DFT results

GaP (gallium monophosphide), H_i, total magnetic moment 1 μB for q = 0 and 0 μB for q = -1, metastable configuration at q = 0 by HSE (remark: one charge is never the lowest (negative U); such values missed their lab check) => relaxation energy (charge 0, from the geometry of charge -1) 0.52 eV, Huang Rhys factor (charge 0, from the geometry of charge -1) 30, effective phonon energy (charge 0, along the 0/-1 configuration coordinate) 17 meV, relaxation energy (charge -1, from the geometry of charge 0) 0.42 eV, Huang Rhys factor (charge -1, from the geometry of charge 0) 20, effective phonon energy (charge -1, along the 0/-1 configuration coordinate) 20 meV
monoclinic hafnium(IV) oxide, Ti_Hf-N_i pair, spin magnetic moments of 1 and 0 μB in charge states 0 and -1, respectively by r²SCAN (remark: one charge is never the lowest (negative U); such values missed their lab check) => relaxation energy (charge 0, from the geometry of charge -1) 1.30 eV, Huang Rhys factor (charge 0, from the geometry of charge -1) 39, effective phonon energy (charge 0, along the 0/-1 configuration coordinate) 28 meV, relaxation energy (charge -1, from the geometry of charge 0) 1.46 eV, Huang Rhys factor (charge -1, from the geometry of charge 0) 37, effective phonon energy (charge -1, along the 0/-1 configuration coordinate) 35 meV